Computed values

Calculations on Ta substituting on the W site at the (211) twin interface in C11b-type WSi2 (solute at the most compressed W site of the GB, 1 atom per 0.85 nm²) with r²SCAN (remark: not checked against measurements) yield a segregation energy E_seg (zero: solute substituting in bulk WSi2, negative: bound) of 0.04 eV.

With r²SCAN, we obtain for Ti-on-W substitution at the tetragonal-WSi2(110)/3C-SiC(111) coincidence interface, Si-terminated on the SiC side (substituting on the most open W site, one solute atom per 0.71 nm², matched at 4:9 surface cells, rotated by 0.2°, SiC strained by -1.7% and -2.5%) (remark: not checked against measurements; an idealized interface, with no sites tried inside the SiC) a segregation energy E_seg (zero: solute substituting in bulk WSi2, negative: bound) of -0.38 eV.